[PBEsol (partly with r²SCAN force constants) + T-matrix and Boltzmann transport] cubic boron phosphide, Si(P), charge -1, defect conc. 1E20 cm-3, w/o free-carrier scattering (remark: the same calculation in r2SCAN missed its lab check on dopants that give free carriers; the change in the bonds probably reaches beyond the atoms calculated): mean phonon-defect scattering rate from the mass change alone (1.5 THz) = 0.00033 ns⁻¹, mean phonon-defect scattering rate from the mass change alone (2 THz) = 0.0011 ns⁻¹, mean phonon-defect scattering rate from the mass change alone (3 THz) = 0.0058 ns⁻¹, mean phonon-defect scattering rate from the mass change alone (4 THz) = 0.021 ns⁻¹, mean phonon-defect scattering rate from the mass change alone (6 THz) = 0.18 ns⁻¹, mean phonon-defect scattering rate from the mass change alone (8 THz) = 0.91 ns⁻¹
[PBEsol (partly with r²SCAN force constants) + T-matrix and Boltzmann transport] indium phosphide, Co(In), q = -1, S = 3/2, without phonon–carrier scattering, n_def = 1×10²⁰ cm⁻³ (remark: the same calculation in r2SCAN missed its lab check on dopants that give free carriers; leaves out scattering by the defect's spin or reorientation): mean phonon-defect scattering rate from the mass change alone (0.5 THz) = 0.014 ns⁻¹, mean phonon-defect scattering rate from the mass change alone (1 THz) = 0.29 ns⁻¹, mean phonon-defect scattering rate from the mass change alone (1.5 THz) = 2.7 ns⁻¹, mean phonon-defect scattering rate from the mass change alone (2 THz) = 19 ns⁻¹, mean phonon-defect scattering rate from the mass change alone (3 THz) = 26 ns⁻¹